Calculated properties

At the r²SCAN-L level, K2BaMoWO8 (space group R3m, rhombohedral) (remark: doubtful: the cell and its end members may not have kept one structure) shows a K2BaMo2O8–K2BaW2O8 mixing energy (R-3m endmembers as reference) of 0.146 meV/atom.